1. TiSnS4 (I-4): DFT (PBEsol) E_form -0.68 eV/atom
2. Ta4GaC2P (P-6m2): DFT (PBEsol) electrical resistivity at 300 K 19.7 micro-ohm cm
3. La2AsTe (R-3m), (11-20)-plane biaxial strain: -1%: PET-OMat-S (machine-learned potential) (remark: without LO-TO splitting) highest phonon wavenumber at q = 0 (without LO–TO splitting) 174 cm^-1
4. FrKBr2 (R-3m), on the lattice of FrKI2: vdW-DF2 (remark: without LO-TO splitting) highest phonon wavenumber at q = 0 (without LO–TO splitting) 84 cm^-1
5. Hf2PdN (R-3m): HSE12+SOC average DOS within approximately ±0.2 eV of the Fermi level 0.394 states/eV per atom, Fermi-surface average of v_F 5.526 10⁵ m/s
6. BeLiVO4 (I-4), (100)-plane biaxial strain: +1.5%: DFT (r2SCAN) lattice parameter c 7.744 Å, mass density 2.770 g cm⁻³, average nearest-neighbor distance 1.702 Å, smallest first-neighbour distance of lithium 2.049 Å, distance from Li to its farthest first-shell neighbor 2.057 Å, out-of-plane strain normal to (100) -1.046 %
7. Ga3BN2P2 (Pm): DFT (r2SCAN) E_form -0.37 eV/atom
8. TiAu4 (I4/m), +2.4% biaxial strain in the (110) plane: PET-OMAD-S (machine-learned potential) (remark: without LO-TO splitting) highest phonon wavenumber at q = 0 (without LO–TO splitting) 206 cm^-1
9. Zn2TiSnO6 (R3): evGW0@r²SCAN calculated band gap E_g 4.94 eV
10. ZnAu2Al (P63/mmc), on the lattice of MgAu2Al: DFT (r2SCAN) average nearest-neighbor distance 2.697 Å, avg. NN distance at the Zn site (8 neighbors) 2.893 Å
11. Al6NP5 (Pmm2): GW (G₀W₀@r²SCAN) calculated direct band gap 1.482 eV
12. KRbZnSe2 (Ima2): hybrid DFT (HSE06) highest Gamma-point phonon wavenumber of the calculated cell 218.3 cm^-1, mixing energy relative to K2ZnSe2 and Rb2ZnSe2 in the Ibam structure 3.610 meV per atom
13. CuGe2Sb3 (Cm): DFT (LDA) average DOS within approximately ±0.4 eV of the Fermi level 0.204 states/eV per atom
14. Ba4N2HBr (R-3m): r²SCAN+D3(BJ)-ATM static dielectric constant ε_0 50.5
15. HfZrAsP (P-6m2): hybrid DFT (HSE06) (remark: doubtful: it includes the strain energy of another functional's geometry) E_form -1.44 eV/atom
16. RuPtNiSi3 (R3m): PET-OMat-S (machine-learned potential) elastic modulus C11 150.2 GPa, elastic modulus C12 146.3 GPa, elastic modulus C13 107.2 GPa, elastic modulus C33 188.3 GPa, elastic modulus C44 52.29 GPa